r²SCAN gives Ti4Mo (I4/m, tetragonal) a density of states within about 0.4 eV of the Fermi level of 1.405 states/eV per atom.

WC predicts that A15 Mo3Al (Pm-3n, cubic) has a density of states within about 0.4 eV of the Fermi level of 0.443 states/eV per atom.

GGA-PBEsol gives VWBC (Pmm2, orthorhombic) (superlattice with 2/2 periodicity) a density of states within about 0.4 eV of the Fermi level of 0.494 states/eV per atom.

DFT-LDA predicts that Ti6SnPb (Pm-3, cubic) (superlattice with 1/1 periodicity) has a density of states within about 0.4 eV of the Fermi level of 1.542 states/eV per atom.